Computed values

the first transition state (TS1) for OH⁻ attack on Ge(SiH$_{3}$)(OH)$_{2}$-SiH$_{3}$ (a cluster representing SiGe) leading to Ge–Si bond rupture in water (1 further explicit water, etchant at 1 mol/L, associative path; at this point: Ge-O forms and H transfer) was studied in ωB97M-V/SMD//B3LYP-D4, where its Wiberg bond index of the Ge–Si bond to the leaving group equals 0.94, its IAO-derived charge of the germanium center equals 0.87 e, its leaving Si atom charge (IAO) equals 0.41 e and its forming-bond Ge–O Wiberg index equals 0.10.
the SiGe cluster model Ge(OH)F$_{2}$-SiH$_{3}$ in the intermediate state of its Ge–Si bond-breaking reaction with OH⁻ in water (3 further explicit waters, etchant at 1 mol/L, associative path; at this point: adduct) was studied in ωB97M-V/SMD//B3LYP-D4, where its Wiberg bond index of the Ge–Si bond to the leaving group equals 0.91, its IAO-derived charge of the germanium center equals 1.38 e and its leaving Si atom charge (IAO) equals 0.41 e.